When wurtzite Zn0.67Mg0.33O with Al on 8.33% of the cation sites and compensating vacancies on 4.17% of the cation sites (stress-free, one quasi-random Zn26Mg16Al4O48 cell) is calculated with DFT-LDA (remark: the same calculation in HSE06 missed its lab check), the computed band gap (counting any defect levels) is 1.25 eV. We ran optB88-vdW//rev-vdW-DF2 on CH2CHI adsorbed on the Ir (111) facet (remark: the same calculation in rev-vdW-DF2 missed its lab check on binding energies; some starts fell apart, so it may be short-lived) and found that its harmonic free energy of adsorption at 10 Pa (200 °C) is -0.43 eV, its harmonic free energy of adsorption at 10 Pa (300 °C) is -0.15 eV and its harmonic free energy of adsorption at 10 Pa (400 °C) is 0.13 eV. We ran rev-vdW-DF2 on the reaction CoCl2* + H* → CoCl* + HCl* on Al/Co-terminated CoAl(110) (remark: the program warned about an electronic state) and found that its Co-Cl distance in the transition state (breaking bond) is 3.81 Å, its Cl-H distance in the transition state (forming bond) is 1.30 Å, its magnitude of the transition state's imaginary frequency (rigid slab) is 37 cm-1, its net Bader charge on the adsorbate in the transition state is -0.89 e and its zero-point correction to the forward barrier is 0.00 eV. We ran RPBE-D3//r2SCAN+rVV10 on CF4* on rutile TiO2(110) chlorinated with 2.6 on-top and 2.6 bridging Cl per nm² (not dissociated, surface concentration 0.87E14 cm-2) (remark: not checked against measurements; depends on the slab's thickness) and found that its adsorption energy (negative if bound) is -0.15 eV. We ran ωB97M-V//ωB97X-D3(BJ) on gaseous [AlBr3]2 (name: aluminium tribromide dimer) and found that its vertical ionization energy is 10.74 eV and its adiabatic ionization energy is 9.64 eV. We ran DD-r2SCAN on hydrogen in an interstitial position in diamond cubic Si (space group No. 227) (net magnetization 1 μB (q = 0), 0 μB (q = -1), metastable geometry for q = 0) (remark: one charge is never the lowest (negative U); such values missed their lab check) and found that its relaxation energy (charge 0, from the geometry of charge -1) is 0.14 eV, its Huang Rhys factor (charge 0, from the geometry of charge -1) is 5.5, its effective phonon energy (charge 0, along the 0/-1 configuration coordinate) is 26 meV, its relaxation energy (charge -1, from the geometry of charge 0) is 0.15 eV, its Huang Rhys factor (charge -1, from the geometry of charge 0) is 6.0 and its effective phonon energy (charge -1, along the 0/-1 configuration coordinate) is 26 meV. When an O vacancy in amorphous In-Ga-Zn oxide (In:Ga:Zn = 2:3:1) (174-atom sample no. 8) is calculated with HSE06 + transition-state theory with r2SCAN prefactors (remark: a learned potential made the glass; not checked against measurements; corrected for the glass's own relaxation), the log10 of the defect's diffusivity in cm²/s (charge +2, at 100 °C) is -16.6, the log10 of the defect's diffusivity in cm²/s (charge +2, at 200 °C) is -13.5, the log10 of the defect's diffusivity in cm²/s (charge +2, at 300 °C) is -11.5 and the log10 of the defect's diffusivity in cm²/s (charge +2, at 400 °C) is -10.2. We ran HSE06 on r2SCAN geometries on an In atom (bonded to 6 O; 3.62 Å from the defect) at an O vacancy holding one H (charge -1; as H on metal; the missing O was bonded to 3 In and 1 Ga; nearest metals Ga at 1.3 Å, In at 1.7 Å, In at 2.6 Å, In at 2.6 Å and In at 3.7 Å) in amorphous In-Ga oxide (In:Ga = 3:1) (remark: such values missed their lab check, which had only other elements; a learned potential made the glass; metals trap two of the electrons, and in HSE06 such forms are almost never as stable as charge +1) and found that its quadrupole coupling C_Q of ¹¹⁵In is -129 MHz. When an isolated 2.34 nm thick (110) slab of Ta (space group No. 229) (number of atomic layers N = 10) is calculated with r2SCAN meta-GGA (remark: this method missed its lab check on elements' work functions), the work function is 4.84 eV. We ran r2SCAN+rVV10 on a Cl atom (in ClZr; bonded to Zr) of the adsorbed product of the step O-H* + (O)2ZrCl2* → (O)3ZrCl* + HCl (earlier: ZrCl4 binds at O-H and loses Cl as HCl, then the grafted group loses Cl as HCl to another O-H) on amorphous SiO2 bearing 4.1 OH groups per square nanometer (surface concentration Γ = 0.69 nm⁻²) (remark: one small patch, and a learned potential made the glass; the surface is metastable, as it has a lower form; the product may have lower forms) and found that its bond length Cl-Zr is 2.35 Å and its height above the adsorbate-free surface's top heavy atom is 2.6 Å. When Mo(CO)6 adsorbed on Mo(110) precovered with 4.6 H per nm² (1.75 nm² cell) is calculated with optB88-vdW//rev-vdW-DF2 (remark: the same calculation in rev-vdW-DF2 missed its lab check on clean surfaces), the adsorption energy (negative if bound) is -4.42 eV and the change in adsorption energy from the clean surface (positive if weaker) is -0.01 eV. When Heusler Pd2ScAl is calculated with r2SCAN with spin–orbit coupling (remark: not checked against measurements; the lattice has imaginary phonons at 295 K in one or more functionals), the product ρλ of resistivity and mean free path (constant mean free path) is 9.78 ×10⁻¹⁶ Ω m². When a C atom (in CH3Al; bonded to 3 H and Al) of reacted AlMe2Cl (split into CH3Al (on Ru), CH3 (on Ru) and Cl (on Ru)) on bare Ru(0001) (coverage 0.99 per nm²) is calculated with r2SCAN on r2SCAN+rVV10 geometries (remark: other products may be lower), the Bader charge of C (ground state) is -0.76 e, the Bader charge of C (with the core hole, counting its charge) is -1.37 e and the adsorbate's gain of Bader electrons with the core hole (which overstates the charge transfer) is 0.81. We ran HSE06 (partly with r2SCAN force constants) + T-matrix and Boltzmann transport on carbon in an interstitial position in c-BN (1 × 10²⁰ cm⁻³ defects in the +1 charge state, 1 unpaired electron each, excluding scattering by free carriers) (remark: the same calculation in r2SCAN missed its lab check on dopants that give free carriers; the defect's scattering is probably a little low; leaves out scattering by the defect's spin or reorientation; from a small supercell, whose images affect the defect strongly) and found that its lattice thermal conductivity at 200 K is 753 W/(m K), its lattice thermal conductivity at 400 K is 330 W/(m K) and its lattice thermal conductivity at 600 K is 269 W/(m K). When Ir on Pt's site at the coherent twin boundary on (111) in Pt (space group Fm-3m) is calculated with r2SCAN meta-GGA, the Bader charge of Ir (on the site nearest the fault plane) is 0.17 e, the distance from Ir to its nearest atom (on the site nearest the fault plane) is 2.766 Å, the Bader charge of Ir (far from the fault) is 0.19 e, the distance from Ir to its nearest atom (far from the fault) is 2.762 Å and the relaxation volume (far from the fault) is -1.1 Å³. When an unsupported 6-cation-layer (010) slab cleaved from ferroelectric o-HfO2 (Pca21) (unpassivated surfaces, 1×2 lateral cell, c as the polar axis) is calculated with one-shot HSE06 on r2SCAN+rVV10 orbitals and geometries (remark: not checked against measurements), the surface energy (mean of both faces) is 1.93 J/m², the energy relative to the bulk monoclinic (P21/c) phase is 601.2 meV per cation and the energy of the crystal that it was cut from relative to the bulk monoclinic (P21/c) phase is 71.9 meV per cation. We ran r2SCAN meta-GGA on an O vacancy (charge +1; the missing O was bonded to 1 In and 3 Zn; nearest metals In at 1.8 Å, Zn at 2.2 Å, Zn at 2.4 Å, Zn at 2.5 Å and Ga at 3.5 Å) in amorphous InGaZnO4 (cooled at 270 K/ps) (remark: not checked against measurements; a learned potential made the glass; it may ionize in a larger cell; this form is never the stable one in HSE06) and found that its standard deviation of the whole ESR pattern from In, Ga and H hyperfine splittings is 342.3 mT, its standard deviation of the whole ESR pattern from In, Ga and H hyperfine splittings (without the nucleus that adds most) is 16.2 mT and its participation ratio of the spin (as a share of a cell of about 170 atoms) is 0.048. We ran r2SCAN meta-GGA on Cl occupying Al sites at the coincidence-lattice interface of Al3Sc(111) against N-terminated TaN(0001) (WC structure) (solute at the most open of the Al sites, 0.87 nm² of interface per solute, matching 1:4 surface unit cells, rotated 0°, TaN at -1.6% and -1.6% strain) (remark: not checked against measurements; an idealized interface, with no sites tried inside the TaN) and found that its segregation energy from a substitutional site in bulk Al3Sc (negative if bound) is -0.49 eV. We ran PBEsol (partly with r2SCAN force constants) + T-matrix and Boltzmann transport on arsenic replacing aluminum in alpha-Al2O3 (charge state -2, off-center As, free-carrier scattering neglected, defect concentration 1×10²⁰ cm⁻³, directionally averaged) (remark: the same calculation in r2SCAN missed its lab check on dopants that give free carriers) and found that its lattice thermal conductivity at 300 K (with only the defect's mass change) is 31.3 W/(m K). When a free-standing (110) film of 5 cation layers cut from polar orthorhombic (Pca21) Hf0.5Zr0.5O2 (polar axis c, Hf and Zr in alternate planes, bare) is calculated with r2SCAN+rVV10 (remark: not checked against measurements), the polar displacement in the film's middle as a share of the bulk's (along the bulk's direction) is 97 %, the polar displacement of the cations relative to the anions in the film's middle (in-plane magnitude) is 0.283 Å and the polar displacement of the cations relative to the anions in the film's middle (out-of-plane magnitude) is 0.008 Å. We ran HSE06 hybrid DFT on the beta-Ga2O3 (112) twin GB (remark: from thin grains and few k-points, so it can be tenths of an eV off; the two grains' band edges are offset, which narrows the gap) and found that its computed band gap is 3.67 eV, its highest occupied level relative to the bulk valence band maximum is 0.33 eV and its lowest empty level relative to the bulk conduction band minimum is -0.15 eV. When a shorted capacitor of wurtzite GaN (0001) between Rh(111) electrodes (8 cation planes thick, fcc Rh strained to fit the film, abrupt single-domain model, planes counted from the interface that the polarization points away from) is calculated with r2SCAN+rVV10 (remark: not checked against measurements), the mean cation Bader charge in cation plane 1 is 1.60 e, the mean cation Bader charge in cation plane 2 is 1.62 e, the mean cation Bader charge in cation plane 3 is 1.62 e, the mean cation Bader charge in cation plane 4 is 1.62 e, the mean cation Bader charge in cation plane 5 is 1.62 e and the mean cation Bader charge in cation plane 6 is 1.62 e. We ran r2SCAN meta-GGA on an O atom (bonded to 3 In and 1 Zn; to 2 In and 1 Zn without the defect; 2.99 Å from the defect) at an O vacancy (charge +2; the missing O was bonded to 1 In, 1 Ga and 2 Zn; nearest metals Zn at 2.1 Å, In at 2.5 Å, Ga at 2.6 Å, Zn at 2.7 Å and Zn at 3.5 Å) in amorphous In-Ga-Zn-O (In:Ga:Zn = 4:2:3) (remark: such values missed their lab check; a learned potential made the glass; includes a lasting rearrangement of the glass) and found that its quadrupole coupling C_Q of ¹⁷O is 2.47 MHz and its field-gradient asymmetry η is 0.30. We ran r2SCAN-D4//ωB97X-D3(BJ) on the gas-phase ion-pair formation e⁻ + MoCpCl2 → MoCpCl⁺ + Cl⁻ + e⁻ (remark: not checked against measurements) and found that its thermochemical threshold energy at 0 K is 6.94 eV.